transition-state theory on r²SCAN+rVV10 predicts that tricarbonyl(cycloheptatriene)molybdenum adsorbed on a full inhibitor layer of trimethoxy(propyl)silane (bound by Si(nPr)(OMe)3 + H* → SiC5H13O2* + CH4O; 2.8 per nm²), less one molecule per cell, on amorphous SiO₂ surface with an OH density of 4.1 nm⁻² (1.45 nm² surface unit cell) (remark: not checked against measurements; one patch of a glass that a learned potential made; the slab has a lower form; with estimated vibrations) has an Arrhenius activation energy of molecular desorption at 250 °C of 0.84 eV, a log10(ν_des / s⁻¹) for desorption of the intact molecule at 250 °C of 17.9, a log10 of the first-order rate constant for molecular desorption in s⁻¹ at 150 °C of 7.9, a log10 of the first-order rate constant for molecular desorption in s⁻¹ at 250 °C of 9.9 and a log10 of the first-order rate constant for molecular desorption in s⁻¹ at 350 °C of 11.2.